DFT results

[r²SCAN+rVV10] Ba3GeS5 (Pnma): mean Bader basin volume (Ba) = 26.5 Å³, mean Bader basin volume (Ge) = 11.7 Å³, mean Bader basin volume (S) = 31.1 Å³